First-principles data

compound & space group & theory & result \\
\hline
Ta4Mg5O15 & P3, #143 & r2SCAN & ρ_calc 6.89 g/cc; formation energy with respect to competing phases 64 meV per atom; energy of cohesion 6.51 eV per atom \\
ZnCsI3 & Cmc2_1, #36 & r²SCAN+rVV10 & ρ_calc 4.61 g/cc; formation energy with respect to competing phases 2 meV per atom; energy of cohesion 2.52 eV per atom \\
Sn3GaCuMgAs6 & P3m1, #156 & r²SCAN+rVV10 & ρ_calc 5.87 g/cc; formation energy with respect to competing phases 137 meV per atom; energy of cohesion 3.26 eV per atom; DOS at the Fermi level 0.22 per eV per atom \\
PbVNi2 & Cmcm, #63 & r2SCAN & ρ_calc 9.59 g/cc; energy of cohesion 4.25 eV per atom; DOS at the Fermi level 0.699 per eV per atom \\